| compound | space group | system | functional | remark | result |
|---|---|---|---|---|---|
| zinc telluride (ZnTe) | F-43m, No. 216 | 1/6[11-2](111) slip, in the glide set, with 2×10²⁰ free electrons per cm³ | LDA on r2SCAN geometries | not checked against measurements | unstable stacking fault energy (relaxed only along the normal) 718 mJ/m²; fault energy after the whole slip (relaxed only along the normal) 23.8 mJ/m² |
| water attack facilitated by H3PO4(aq) on the SiN_x model cluster Si(NH2)(OH)2-NHSiH3 with rupture of the Si–N bond | - | 3 further explicit waters, etchant at 1 mol/L, associative path | ωB97M-V/SMD//B3LYP-D4 | this method missed its lab check | electronic energy of the reactant complex relative to the separated reactants -80.3 kJ/mol; electronic energy of the first transition state relative to the separated reactants (Si-O forms) -57.3 kJ/mol; electronic energy of the first intermediate relative to the separated reactants (adduct) -88.3 kJ/mol; electronic energy of the second transition state relative to the separated reactants (H transfer) -69.3 kJ/mol; electronic energy of the second intermediate relative to the separated reactants (adduct) -77.9 kJ/mol; electronic energy of the third transition state relative to the separated reactants (H transfer) -67.4 kJ/mol |
| hydroxylated m-ZrO2(-111) surface (4.5 bridging OH/nm²) | - | HfCl4 adsorbed on a full inhibitor layer of ethanol (bound by EtOH + OH* → C2H5O* + H2O; 4.5 per nm²), 1.33 nm² cell | rev-vdW-DF2//r2SCAN+rVV10 | not checked against measurements | molecular adsorption energy (negative if bound) -0.34 eV |
| Cl substituting for Ru at the Σ5 (210)[001] symmetric tilt grain boundary in CsCl-type RuAl | - | substituting for Ru 1.9 Å from the boundary plane, one solute atom per 1.19 nm² | DFT (r2SCAN) | not checked against measurements | segregation energy from a substitutional site in bulk RuAl (negative if bound) -0.27 eV |
| rutile TiO2–HfO2 with (100) superlattice ordering | - | 2 and 1 cation planes in turn, stress-free, space group Pnn2, the ideal rutile cell's axes | PBEsol on r2SCAN+rVV10 geometries | not checked against measurements; the rutile cell can't hold a distortion that may lower it | mean Born effective charge of O along a -2.95 e; mean Born effective charge of O along b -2.96 e; mean Born effective charge of O along c -3.27 e |
| amorphous Ga-Zn-O with Ga:Zn = 5:1 | - | Ga atom (bonded to 5 O; 3.57 Å from the defect) at an O vacancy holding one H (charge -1; as H on metal; the missing O was bonded to 3 Ga; nearest metals Ga at 1.5 Å, Ga at 1.7 Å, Ga at 1.9 Å, Ga at 3.3 Å and Ga at 3.5 Å) | DFT (r2SCAN) | not checked against measurements; a learned potential made the glass; metals trap two of the electrons, and in HSE06 such forms are almost never as stable as charge +1; without the cell's charged background, about 0.2 eV higher per unit of positive charge; with the core hole its sign may differ | initial-state Ga 1s binding-energy shift (relative to its element's mean in the defect-free film) -0.09 eV; initial-state Ga 1s binding-energy shift (relative to the same atom without the defect) -0.15 eV |
| product complex of the gas-phase protolysis Ni(CH2CHCH2)Cp + CH3OH → Ni(CH3O)Cp + CH3CHCH2 | - | singlet | ωB97X-D3(BJ) | - | H-C distance (bond that the reaction forms) 1.10 Å; H-C Mayer bond order (bond that the reaction forms) 0.95 |
| Al,Y-codoped t-ZrO2 (P42/nmc) with 6.25% Al and 6.25% Y on the cation sublattice and 3.12% of O sites vacant for charge compensation | - | stress-free, one quasi-random Zr28Al2Y2O62 cell | DFT (LDA) | not checked against measurements | shortest edge of the pseudocubic cell 5.032 Å; middle edge of the pseudocubic cell 5.054 Å; longest edge of the pseudocubic cell 5.060 Å |
| the reaction CH2C(O)CHC(C)O* → CH2C(O)CHCO* + C* on Co(0001) | - | - | harmonic transition-state theory on rev-vdW-DF2 | this method missed its lab check on barriers | log10 of the forward rate constant in s⁻¹ (200 °C) 4.1; log10 of the forward rate constant in s⁻¹ (300 °C) 5.8; log10 of the forward rate constant in s⁻¹ (400 °C) 7.0; log10 of the backward rate constant in s⁻¹ (300 °C, per site at unit coverages) 6.9 |
| one Fe atom on free-standing monolayer 1T-SnS2 with one S vacancy in the upper face | - | at the transition state for passing through | r2SCAN+rVV10 | - | deformation energy of the sheet 3.90 eV |
| CH2NH adsorbed on Ir(111) | - | - | rev-vdW-DF2 | - | zero-point energy change on adsorption 0.09 eV; net Bader charge on the adsorbate -0.29 e; work function change on adsorption (one adsorbate per 1.03 nm²) -0.67 eV; highest harmonic wavenumber of the adsorbate 3339 cm-1 |
| bare W(110) slab | - | reaction IMe → C5H7N2* + H* (by C-H scission; IMe = 1,3-dimethylimidazol-2-ylidene), 1.13 nm² cell, gas at 10 Pa | transition-state theory on rev-vdW-DF2//r2SCAN+rVV10 | this method missed its lab check on sticking probabilities; assumes that the H is carried off | log10 of the net rate per site in s⁻¹, ignoring competing reactions (150 °C) 2.4; log10 of the net rate per site in s⁻¹, ignoring competing reactions (250 °C) 4.1; log10 of the net rate per site in s⁻¹, ignoring competing reactions (350 °C) 4.3; log10 of the net rate per site in s⁻¹, ignoring competing reactions (450 °C) 4.3 |